crystal  space group  system  theory  remark  lattice thermal conductivity at 300 K for a defect concentration of 1 × 10¹⁷ cm⁻³ [W/(m·K)]  300 K lattice thermal conductivity at a defect density of 1E18 cm-3 [W/(m·K)]  κ_lat(300 K) at a defect concentration of 1×10¹⁹ cm⁻³ [W/(m·K)]  κ_L at 300 K with 1 × 10²⁰ defects/cm³ [W/(m·K)]  phonon heat conductivity for 1 × 10²¹ defects per cubic centimeter at 300 K [W/(m·K)]
zinc-blende GeSi  F-43m, No. 216  indium at the silicon position, ordered model, charge -1, no free-carrier scattering  HSE06 (partly with r²SCAN force constants) + T-matrix and Boltzmann transport  the same calculation in r2SCAN missed its lab check on dopants that give free carriers; the real, disordered material conducts heat much less well  131  123  94.4  50.0  19.5
cubic boron monoarsenide  -  oxygen interstitial, neutral  PBEsol (partly with r²SCAN force constants) + T-matrix and Boltzmann transport  the same calculation in r2SCAN missed its lab check; from a small supercell, whose images affect the defect strongly; rough, as an atom is too loosely held to be harmonic  1240  1140  680  214  78.2